DFT results

Compound; Space group; Theory; Permittivity at 633 nm (ε1); Permittivity at 633 nm (ε2)
Ni3Cu; Imm2; r2SCAN; -14; 19
Cu3Bi; Pm-3m; r2SCAN; -4.4; 23